DFT results

LAK predicts that MoWO6 [No. 99] has an energy of formation of -2.28 eV/atom.
DFT (LDA) predicts that CdZnSeTe [No. 25] (under biaxial strain of +2% in the (001) plane, other dimensions fixed) has a mean distance to the nearest neighbour of 2.562 Å, a shortest distance from Se to its first shell of neighbours of 2.499 Å and a longest distance from Se to its first shell of neighbours of 2.639 Å.
PBE+U predicts that Cr8Ag5O16 [No. 2] has a largest spin moment on one atom of 2.900 μB.
DFT-PBE predicts that Li8Fe3Pt3Si2 [No. 155] has a lattice constant a of 6.992 Å and a lattice constant c of 15.77 Å.
PBEsol+D4 gives KNa2CuO2 [No. 107] a volume of 16.5 Å³/atom.
HSE06@PBE predicts that W4S5Se3 [Pm] has a calculated band gap of 1.40 eV.
DFT (LDA) predicts that wurtzite magnesium sulfide (+0.8% biaxial strain parallel to (0001)) has a calculated band gap of 3.09 eV.
DFT-PBE gives In2Ga3N5 [No. 5] (remark: without LO-TO splitting) a top optical phonon of 611 cm-1.
DFT-PBEsol predicts that CoMgAl4O8 [No. 216] has a net moment of 0.21 μB/atom.
DFT-PBE predicts that FeMn3Zn4 [No. 123] (+3% biaxial strain parallel to (001)) has a net moment of 1.34 μB/atom.
DFT-PBEsol gives NaLaHf2O6 [No. 123] (remark: doubtful) an energy of formation of -3.26 eV/atom.
r2SCAN+SOC gives CaZrCSe [No. 156] an energy of formation of -0.66 eV/atom.
MACE-MPA-0 (machine-learned potential) predicts that LiLaIn6 [No. 123] has a shear modulus (Hill average) of 18.07 GPa, a Young's modulus (Hill average) of 46.62 GPa, an elastic constant C11 of 56.71 GPa, an elastic constant C12 of 26.87 GPa, an elastic constant C13 of 27.36 GPa and an elastic constant C33 of 56.48 GPa.
DFT-r2SCAN gives Hf2RuNi [No. 123] (+1% biaxial strain parallel to (001)) a density of states within about 0.2 eV of the Fermi level of 0.655 states/eV per atom.
DFT-HSE06 gives BaTiO2S [No. 6] (uniaxial strain ε = -0.8% along [010]) a calculated smallest direct gap of 2.806 eV.
DFT-PBEsol gives hexagonal lanthanum oxide [No. 164] (-1.5% biaxial strain parallel to (11-20)) a mean electron mass of 1.25 m_e.
DFT-PBE gives CoGa2 [No. 123] a volume of 14.7 Å³/atom.
DFT-PBEsol predicts that CSi3 [No. 156] (+3.6% [0001]/[1-100] shear strain) has a density of states within about 0.2 eV of the Fermi level of 0.251 states/eV per atom, a mean Fermi velocity of 5.737 10⁵ m/s, an energy relative to the unstrained cell of 3.452 meV/atom and a shear stress of 2.159 GPa.
DFT-PBEsol gives Sn8SSe3Te4 [No. 12] a volume of 28.2 Å³/atom.
DFT-PBEsol gives GeSiO4 [No. 65] (+3.38% [001]/[100] shear strain) (remark: without LO-TO splitting) a top optical phonon of 873 cm-1.
MACE-MPA-0+D3(BJ) (machine-learned potential) predicts that SnSi4C5 [R3m] has a shear modulus (Hill average) of 127.7 GPa, a Young's modulus (Hill average) of 316.2 GPa, an elastic constant C11 of 389.2 GPa, an elastic constant C12 of 120.2 GPa, an elastic constant C13 of 83.66 GPa and an elastic constant C33 of 455.2 GPa.
MACE-MPA-0 (machine-learned potential) predicts that Ca3In2As4 [Pnnm] (+3% biaxial strain in the (010) plane) has a volume of 27.7 Å³/atom.
DFT-PBEsol gives KCaF3 [Pm-3m] a bulk modulus of 53 GPa.
MACE-MPA-0 (machine-learned potential) predicts that Li4CaHgSn2 [No. 166] has a shear modulus (Hill average) of 18.34 GPa, a Young's modulus (Hill average) of 45.07 GPa, an elastic constant C11 of 65.17 GPa, an elastic constant C12 of 12.69 GPa, an elastic constant C13 of 10.74 GPa and an elastic constant C33 of 52.21 GPa.